First-principles data

crystal & system & theory & remark & energy of the transition state relative to the gas-phase reactant [eV] & energy of the transition state less that on the clean surface, both relative to the gas [eV] \\
\hline
Ru(CO)₅_ads → Ru(CO)₄_ads + CO_ads on the Ru(0001) slab (areal density of preadsorbed CO = 3.8 nm⁻²) & 1.59 nm² cell & RPBE//rev-vdW-DF2 & the saddle is mainly another motion than the bond's breaking; the top lies below the separated reactants or products & -1.59 & 0.65 \\